Q: What does PBEsol on HSE06 geometries give for the model's 60 N atoms bonded to four Ga in the GaN in a stack of GaN/Si3N4 heterostructure formed on the polar surfaces of GaN (remark: atoms' shifts narrowly missed their lab check; one small model of the interface)?
A: The mean initial-state N 1s binding-energy shift (relative to the mean line inside the GaN) is 0.00 eV, the lowest initial-state N 1s binding-energy shift (relative to the mean line inside the GaN) is -0.25 eV and the highest initial-state N 1s binding-energy shift (relative to the mean line inside the GaN) is 0.34 eV.